{"compound": "NaLaTiO4", "space_group": "No. 129", "method": "r2SCAN", "shear modulus [GPa]": 55.2, "Young's modulus [GPa]": 144}
{"compound": "Sn3Se4", "space_group": "R-3m", "method": "r2SCAN", "shear modulus [GPa]": 11, "Young's modulus [GPa]": 29}
{"compound": "Ba2MnRuO6", "space_group": "R-3m", "method": "r2SCAN", "shear modulus [GPa]": 58, "Young's modulus [GPa]": 150}
{"compound": "ScPd2In4", "space_group": "No. 123", "method": "r2SCAN", "shear modulus [GPa]": 40, "Young's modulus [GPa]": 106}